Simulation summary

Crystal, Symmetry, System, Theory, Workfunction [eV]
(111) L12 Fe3Ga surface, -, 4.2 Å slab, r2SCAN+rVV10, 4.9
(010) ordered NbAs0.5P0.5 surface, Pc, 4.8 Å slab, DFT-r2SCAN, 4.7